Computed values

| Crystal | Space group | System | Method | Remark | Result |
|---|---|---|---|---|---|
| InAu3Sn | Pmmn | (100) facet, 11.1 Å film | PBEsol+D3(BJ) | doubtful | DOS within ~0.2 eV of E_F 0.438 states/eV per atom |
| Cu7GaAl4 | P-1 | - | OFR2 | - | DOS within ~0.4 eV of E_F 0.226 states/eV per atom |
| beta-H2CoO2 | - | isolated sheet, 1 layer | DFT (LDA) | - | DOS within ~0.2 eV of E_F 0.848 states/eV per atom; spin polarisation in the vicinity of the Fermi level -99.84 %; largest atomic spin magnetic moment 2.548 μB |
| Sc2MnRh3 | P-3m1 | (10-10) facet, 11.5 Å film | DFT (r2SCAN) | - | total magnetic moment per atom 0.80 Bohr magnetons per atom |
| NiAgCu2Al6 | P3m1 | (11-20) surface, 6.2 Å film | DFT-PBEsol | - | E_surf 1.25 J/m^2 |
| Yb2NbAsO8 | I-4m2 | - | DFT (r2SCAN) | - | mean atomic volume 13.2 Å³/atom |
| PtSbAs | P213 | - | PET-MAD-S 1.6 (machine-learned potential) | - | mean atomic volume 20.6 Å³/atom |
| Co2PdSi2 | P4/mbm | - | hybrid DFT (HSE06) | - | DOS within ~0.4 eV of E_F 0.363 states/eV per atom |
| Na2Mn3Cl8 | R-3m | I substituting for Cl (3-fold site), 1 in 16 | DFT-PBEsol | - | net magnetic moment of the simulation cell (spin only) 30 μB; largest atomic spin magnetic moment 4.332 μB |
| Zr2TiSe6 | P-3m1 | Va_Se⁰ center (site 3 of 3), 36-atom cell, from the pure elements | optB88-vdW | doubtful: it includes the strain energy of another functional's geometry | formation enthalpy 3.39 eV |
| WPt3 | P63/mmc | - | r2SCAN+D3(BJ)+SOC | - | DOS within ~0.2 eV of E_F 0.553 states/eV per atom |
| MnFePt4Ga2 | P4/mmm | Al_Fe center, 1 in 4 | PBEsol+DMFT | - | maximum dynamically screened moment of a d shell in the paramagnetic state 3.864 μB; maximum short-time (τ = 0) d-shell moment 3.970 μB |